DFT results

Within r²SCAN+rVV10, trisilylamine adsorbed on fluorinated monoclinic HfO2(001), with 7.6 bridging F per nm² (molecularly adsorbed at 0.95 per nm²) (remark: one of several forms of this termination; the surface is metastable, as it has a lower form; at best metastable, as a reacted form is lower in r2SCAN+rVV10) is found to have a length of the shortest adsorbate-to-surface H-Hf bond of 2.24 Å, a largest Si-H bond length change upon adsorption of 0.035 Å and a largest Si-N bond length change upon adsorption of 0.017 Å.